First-principles data

| crystal | symmetry | functional | result |
|---|---|---|---|
| Sr2RuN3 (strontium ruthenium nitride) | No. 15 | r2SCAN meta-GGA | resistivity times mean free path along worst axis 80.4 ×10⁻¹⁶ Ω m² |
| La-Al compound La4Al | No. 12 | r2SCAN meta-GGA | resistivity times mean free path along worst axis 36.1 ×10⁻¹⁶ Ω m²; spin polarisation of current -2 % |
| SrFeCoGe2 (strontium iron cobalt germanide) | No. 119 | r2SCAN meta-GGA | resistivity times mean free path along worst axis 39.7 ×10⁻¹⁶ Ω m² |
| Zr3Cu6Ga5 | Immm | r2SCAN meta-GGA | resistivity times mean free path along worst axis 34.5 ×10⁻¹⁶ Ω m² |
| Sr-Zn-In compound Sr4Zn3In | No. 139 | r2SCAN meta-GGA | resistivity times mean free path along worst axis 21.6 ×10⁻¹⁶ Ω m² |
| CoRhPt | I4mm | r2SCAN meta-GGA | resistivity times mean free path along worst axis 12.6 ×10⁻¹⁶ Ω m²; spin polarisation of current 27 % |
| Mg-Zn compound Mg2Zn | No. 140 | r2SCAN meta-GGA | resistivity times mean free path along worst axis 10.9 ×10⁻¹⁶ Ω m² |
| V6Mn5Ge (vanadium manganese germanide) | No. 71 | r2SCAN meta-GGA | resistivity times mean free path along worst axis 20.6 ×10⁻¹⁶ Ω m²; spin polarisation of current -53 % |
| ordered SrGa0.5Al1.5 | No. 25 | r2SCAN meta-GGA | resistivity times mean free path along worst axis 34.9 ×10⁻¹⁶ Ω m² |
| La-In-Ga compound LaInGa | No. 74 | r2SCAN meta-GGA | resistivity times mean free path along worst axis 29.4 ×10⁻¹⁶ Ω m² |
| MnPt9Ga2 | P4/mmm | r2SCAN meta-GGA | resistivity times mean free path along worst axis 13.1 ×10⁻¹⁶ Ω m²; spin polarisation of current 9 % |
| ZnIn2Bi | R3m | r²SCAN+rVV10 | resistivity times mean free path along worst axis 15.5 ×10⁻¹⁶ Ω m² |